r2SCAN on HSE06 geometries run on 4H-silicon carbide, boron–beryllium complex (B_C–Be_Si), 4H polytype, charge 0, spin 1/2, on the hexagonal site of Si and the quasi-cubic site of C, about Cs symmetry, nucleus: Si with 3 C at 1.87 to 1.90 Å and 1 B at 1.96 Å, 1.96 Å from the atom with the most spin, mean of 2 alike (remark: this charge is never the stable one; probably depends on the cell's size; the isotropic part lacks core polarization) finished: isotropic hyperfine interaction with the ²⁹Si nucleus = -0.86 MHz, anisotropic part b of the silicon-29 hyperfine interaction (where A∥ = a + 2b) = -5.64 MHz
PBEsol on HSE06 geometries run on diamond cubic silicon (Fd3̄m), gallium–manganese complex (Ga_Si–Mnᵢ), charge 0, spin 2, about Cs symmetry, nucleus: Si with 4 Si at 2.33 to 2.36 Å, 4.82 Å from the atom with the most spin, mean of 2 alike (remark: the isotropic part lacks core polarization) finished: isotropic hyperfine interaction with the ²⁹Si nucleus = -5.21 MHz, anisotropic part b of the silicon-29 hyperfine interaction (where A∥ = a + 2b) = -1.15 MHz